Simulation summary

formula; symmetry; functional; computed energy band gap [eV]
Hf2Sb; P4/nmm; rSCAN; 0.00